DFT results

diamond (C), Mg-vacancy complex (V_C–Mg_C), charge -1, spin 3/2, about C2h symmetry, nucleus: C with 4 C at 1.49 to 1.55 Å, 1.49 Å from the atom with the most spin, mean of 4 alike | DD-PBE0 on HSE06 geometries (remark: the ground state is unsure) | isotropic HFCC for ¹³C -4.88 MHz | dipolar part of the ¹³C hyperfine interaction, (A∥ − A_iso)/2 0.42 MHz | local spin population from Voronoi analysis -0.004 electrons
4H-SiC [P63mc, No. 186], B–Al complex (B_C–Al_Si), 4H polytype, charge +1, spin 1/2, on the hexagonal site of Si and the quasi-cubic site of C, about Cs symmetry, nucleus: C with 3 Si at 1.86 to 1.89 Å and 1 Al at 1.93 Å, 3.38 Å from the atom with the most spin, mean of 2 alike | hybrid DFT (HSE06) (remark: this charge is never the stable one; probably depends on the cell's size) | isotropic HFCC for ¹³C 2.38 MHz | dipolar part of the ¹³C hyperfine interaction, (A∥ − A_iso)/2 3.35 MHz | local spin population from Voronoi analysis 0.030 electrons | s-orbital spin population in the atom's PAW sphere 0.001 electrons | atomic p spin population ρp (PAW sphere) 0.018 electrons